MgO, N–Na complex (NO–NaMg), charge +1, spin 1/2, about Cs symmetry, nucleus: Mg with 5 O at 1.93 to 2.15 Å and 1 N at 1.97 Å, 1.97 Å from the atom with the most spin / PBEsol on HSE06 geometries (remark: this charge is never the stable one) / ²⁵Mg quadrupolar coupling constant C_Q: 10.5 MHz / site spin magnetisation (Voronoi-cell integration): -0.003 electrons